Simulation summary

At the r²SCAN with HSE06 band edges level, a C-on-N antisite defect in Al₅C₃N in P6₃mc (at the chemical potential limit most favorable to the defect) shows a formation energy with Fermi level in mid gap of 0.00 eV.
According to r²SCAN+SOC, electrons in the conduction band of 6H-CdI₂ in P3m1 has a Seebeck coefficient at 600 K (doping 1e+18 per cm³) of -612 μV/K, a Seebeck coefficient at 600 K (doping 1e+19 per cm³) of -414 μV/K, a Seebeck coefficient at 600 K (doping 1e+20 per cm³) of -223 μV/K and a Seebeck coefficient at 600 K (doping 1e+21 per cm³) of -81 μV/K.
At the DFT-r2SCAN level, Ga₄AuPd₃Ca₂ in P-4m2 shows a field gradient Vzz (Au) of 11.4 ×10²¹ V/m² and a field gradient's asymmetry (Au) of 0.00.
According to DFT-r2SCAN, ZrIr₂Ge in Cmcm has a field gradient Vzz (Ir) of 17.6 ×10²¹ V/m², a field gradient's asymmetry (Ir) of 0.69, a quadrupole coupling size (Ir) of 347 MHz and a highest NQR line (Ir) of 186 MHz.
At the r²SCAN+SOC level, Rh₂CoMg in P4/mmm shows a magnetic anisotropy constant of 0.0012 MJ/m³ and a magnetic anisotropy energy of 0.0004 meV per magnetic atom.
At the DFT-HSE06 level, an Al self-interstitial in ordered Ga₀.₂₅Al₀.₇₅P in P-43m shows a transition level above valence band (+3/+1) of 0.90 eV and a transition level below conduction band (+3/+1) of 1.41 eV.
According to DFT-r2SCAN, Fe₅USi₃ in P4/mmm has an electrons per atom (filled shells, U 6d) of 3.1, a band centre from the Fermi level (filled shells, U 6d) of -3.16 eV, an electrons per atom (filled shells, U 5f) of 2.9, a band centre from the Fermi level (filled shells, U 5f) of -0.78 eV, an electrons per atom (filled shells, Fe 3d) of 6.8 and a band centre from the Fermi level (filled shells, Fe 3d) of -2.60 eV.
At the DFT-r2SCAN level, IrRh₉Co₂ in P4/mmm shows a field gradient Vzz (Ir) of -1.97 ×10²¹ V/m² and a field gradient's asymmetry (Ir) of 0.00.
At the HSE06+SOC level, HgBaS₂ in Pmc2₁ shows a undoped carriers of each sign (900 K) of 4.3e+14 per cm³.
According to r²SCAN with HSE06 band edges, Al replacing Ti in TiSrO₃ in Imma (at the chemical potential limit most favorable to the defect) (remark: By its imaginary polar vibration the perfect crystal would distort at 0 K, and these numbers are for the undistorted form) has a formation energy with Fermi level in mid gap of -0.08 eV.
At the DFT-r2SCAN level, Ga₃In₂P₃S₃ in Pmm2 shows a rms displacement along one axis at 0 K (In) of 0.042 Å, a rms displacement along one axis at 0 K (Ga) of 0.043 Å, a rms displacement along one axis at 0 K (P) of 0.047 Å and a rms displacement along one axis at 0 K (S) of 0.057 Å.
According to r²SCAN with HSE06 band edges, a Cd-on-Se antisite defect in Cd₂OSe in I-42d (at the chemical potential limit most favorable to the defect) has a formation energy with Fermi level at valence band top (charge +1) of -0.36 eV.
According to DD-RSH-CAM, a vanadium-on-Bi antisite defect in tetragonal scheelite VBiO₄ in I4₁/a has a transition level above valence band (+1/0) of 1.22 eV and a transition level below conduction band (0/-1) of 1.07 eV.
At the DFT-r2SCAN level, the 197Au Mössbauer spectrum of Pd2Cu3Au in Cmmm shows a quadrupole splitting (Au) of 1.29 mm/s, a field gradient Vzz (Au) of 12.2 ×10²¹ V/m² and a field gradient's asymmetry (Au) of 0.07.
At the r²SCAN+SOC level, Fe2PdPt4Cu in P4mm shows an orbital moments (spins along c, Pd) of 0.018 μB, an orbital moments (spins along a, Pd) of -0.001 μB and an orbital moments (spins along a, Cu) of -0.010 μB.
According to r²SCAN+rVV10, Rb8I3Br4 in C2/m has a volume of 47.3 Å³ per atom.
According to DFT-r2SCAN, Ta₃Co deposited on a-SiO₂ (remark: a learned potential made the glass) has a unrelaxed work of separation of 2.016 J/m².
According to r²SCAN+SOC, electrons in the conduction band of ordered MoTe₀.₅SeS₀.₅ in P3m1 (remark: The undoped crystal's own electrons and holes change the coefficient by 10 μV/K or more up to 10²⁰ per cm³ at 300 K, up to 10²⁰ at 600 K and up to 10²⁰ at 900 K, and the second set's often at heavier doping and lower temperature too. Those values, of which some even have their sign reversed, hang on the overlap, and on giving electrons and holes the same relaxation time. r2SCAN can close a real gap. HSE06 gives these bands no gap) has a highest power factor over relaxation time (300 K) of 1.2 ×10¹⁰ W/(m K² s), a highest power factor over relaxation time (600 K) of 2.3 ×10¹⁰ W/(m K² s) and a highest power factor over relaxation time (900 K) of 3.1 ×10¹⁰ W/(m K² s).
According to HSE06+SOC, p-type transport in CaSr₂AsN in Imma has a highest power factor over relaxation time (300 K) of 6.0 ×10¹⁰ W/(m K² s), a highest power factor over relaxation time (600 K) of 22 ×10¹⁰ W/(m K² s) and a highest power factor over relaxation time (900 K) of 41 ×10¹⁰ W/(m K² s).
At the DFT-r2SCAN level, AuCuPtPd in P4mm shows a quadrupole coupling size (Au) of 51.2 MHz and a highest NQR line (Au) of 25.6 MHz.
According to DFT-r2SCAN, the 197Au Mössbauer parameters of Zn₆AuCa₂ in P-3m1 has a quadrupole splitting (Au) of 0.02 mm/s.
According to r²SCAN+SOC, La4Mn2As5 in P-3m1 has an orbital moments (spins along c, Mn) of 0.013 μB and an orbital moments (spins along a, Mn) of 0.019 μB.
At the r²SCAN+rVV10 level, SrF₂(111) deposited on monolayer MoTe₂ (remark: an idealized interface; this method failed its lab check) shows an inverse interface capacitance with relaxed ions of 6.3 m²/F and an added equivalent oxide thickness with relaxed ions of 2.2 Å.
According to DFT-r2SCAN, SrPdAuIn2 in P4/nmm has a field gradient Vzz (Au) of -2.66 ×10²¹ V/m², a field gradient's asymmetry (Au) of 0.00, a quadrupole coupling size (Au) of 35.2 MHz and a highest NQR line (Au) of 17.6 MHz.